Computed values

1. complex formed between HfCl4 and HOSiH2OSiH2OH in the gas phase before they react to yield Hf(OSiH2OSiH2OH)Cl3 and HCl, singlet; path: direct proton transfer from the second OH; second reactant: a molecular model of a pair of neighbouring silanols; surface modeled: silica: ωB97M-V//ωB97X-D3(BJ) (remark: not checked against measurements) H − H(separated reactants) at 298 K -127.9 kJ mol⁻¹
2. amorphous In-Ga-Zn oxide (In:Ga:Zn = 2:2:1), O atom (neighbours Ga at 1.80 Å (which has 4 O), Zn at 2.06 Å (5 O), In at 2.09 Å (6 O)), defect-free, quenched sample 4, 1 eV broadening, energy scale calibrated to ZnO's measured peak: r2SCAN with a full core hole (remark: not checked against measurements; a learned potential made the glass) O K-edge σ_abs at peak 1 of 3 1.01 Mb, σ_abs at O K-edge peak 2 of 3 1.00 Mb, peak absorption cross section σ_peak at the oxygen K edge (3rd peak out of 3) 0.41 Mb
3. amorphous In-Ga-Zn-O (In:Ga:Zn = 1:3:2), Zn atom (bonded to 4 O; 3.44 Å from the defect) at interstitial H (charge -1; as H on metal; nearest metals Ga at 1.5 Å, Zn at 2.5 Å, In at 2.5 Å, Ga at 3.0 Å and Zn at 3.4 Å): DFT-r2SCAN (remark: such values missed their lab check; a learned potential made the glass; usually not the lowest form at this charge) ⁶⁷Zn quadrupole coupling constant (C_Q) 22.2 MHz, asymmetry parameter of the nuclear quadrupole interaction 0.28
4. splitting of a free AuCl(CO) molecule into neutral Au(CO) and Cl fragments: ωB97M-V//ωB97X-D3(BJ) (remark: not checked against measurements) energy required to break the bond at T = 0 K 4.67 eV
5. beta-silicon nitride, O at the N position next to P at the Si position, charge -1, spin 1/2, on the N site with 3 Si at a mean 1.73 Å, about C1 symmetry, nucleus: N with 3 Si at 1.72 to 1.74 Å, 3.03 Å from the atom with the most spin: DFT-HSE06 (remark: this charge is never the stable one) isotropic hyperfine parameter A_iso of ¹⁴N 4.74 MHz, ¹⁴N dipolar HFCC A_dip (A∥ = A_iso + 2A_dip) 1.77 MHz, quadrupolar coupling constant CQ for nitrogen-14 -2.45 MHz, nuclear quadrupole coupling asymmetry η 0.15, Voronoi spin population of the atom 0.043 electrons, PAW-sphere s spin population of the atom 0.002 electrons
6. vapor-phase conversion of HfF4 and CH3 into HfF3 and CH3F by an abstraction mechanism: transition-state theory with Eckart tunneling on ωB97M-V//ωB97X-D3(BJ) (remark: not checked against measurements; strong spin-orbit coupling is left out) log10 of the ratio of reaction rate to collision rate at 100 °C in the high-pressure limit -32.2, log10 of the ratio of reaction rate to collision rate at 200 °C in the high-pressure limit -26.0, log10 of the ratio of reaction rate to collision rate at 300 °C in the high-pressure limit -22.0, log10 of the ratio of reaction rate to collision rate at 400 °C in the high-pressure limit -19.1
7. gallium zinc oxide (amorphous, 1 Ga per 1 Zn), Zn atom (bonded to 4 O; 2.41 Å from the defect) at interstitial H (charge -1; as H on metal; nearest metals Ga at 1.6 Å, Zn at 2.4 Å, Ga at 3.0 Å, Ga at 3.2 Å and Zn at 3.3 Å): HSE06 on r2SCAN geometries (remark: such values missed their lab check; a learned potential made the glass; usually not the lowest form at this charge) ⁶⁷Zn quadrupole coupling constant (C_Q) 23.1 MHz
8. a free-standing (101) film of 8 cation layers cut from tetragonal (P42/nmc) HfO2, indexed on a 3.6 × 3.6 × 5.2 Å cell, in-plane lattice relaxed, with areas as cut, bare: r2SCAN+rVV10 (remark: not checked against measurements; the film left that phase as it relaxed, and what it became depends on the search) slab energy in excess of the bulk crystal divided by the total area of both surfaces 1.045 J m-2, energy with respect to the bulk monoclinic (P21/c) phase 309.9 meV per cation, magnitude of the vacuum-level step across the film 0.00 eV
9. diamond-cubic germanium, Au at an interstitial site: DFT-HSE06 (remark: an unsure finite-size correction; a lower state may be missing; the guest may have taken a host atom's site; spin-orbit coupling matters here, and is left out; less sure for a partly filled d or f shell; this method missed its lab check) (+1/−1) thermodynamic transition level above the valence band edge 0.63 eV, (+1/−1) thermodynamic transition level below the conduction band edge 0.13 eV
10. TiF4 adsorbed on the amorphous SiO2 surface carrying 4.1 OH per square nanometre, molecularly adsorbed at 0.69 per nm²: RPBE-D3//r2SCAN+rVV10 (remark: the same calculation in r2SCAN+rVV10 missed its lab check; one small patch, and a learned potential made the glass; the surface is metastable, as it has a lower form) electronic adsorption energy ΔE_ads, exothermic negative -0.59 eV
11. tantalum monocarbide (space group #225), random distribution of B on the C sublattice, c = 2.9/100 per lattice site, or 6% relative to C sites only: DFT-PBEsol atomic RMSD from ideal lattice sites 0.01 angstrom, largest principal strain against the perfect crystal at equal volume (in any cell, uncertain by up to 2 points) 0.1 %
12. nitrogen–lanthanum neutral-atom pair in isolation, b = 0 trajectory on the lowest electronic state found, as a function of relative translational energy: scalar-relativistic ωB97M-V (remark: not checked against measurements) distance of closest approach at 1000 eV 0.4588 angstrom, distance of closest approach at 3000 eV 0.2968 angstrom